Si(001)-(2×1):H surface (termination intact outside the sites involved), band of the Ge-Si stretch of SiH3 bonded to Ge (mixed with the motion of the slab's own bonds; one mode per cell) at the reacting site after the step SiH4(g) → SiH3* + H* (at the two atoms of one dimer (bare Si and bare Ge)), 2.4 nm² cell by GGA-PBEsol (remark: the product may have lower forms) => mean length of the stretching bonds 2.374 Å
SiO2(101) (α-cristobalite, 4.9 single silanols/nm²), band of the antisymmetric Si-O stretch of O bonded to two Si (one mode per cell) at the reacting site after the step O-H* + SiPh(OMe)3 → O-SiPh(OMe)2* + MeOH, 1.6 nm² cell by rev-vdW-DF2 (remark: the product may have lower forms) => mean length of the stretching bonds 1.626 Å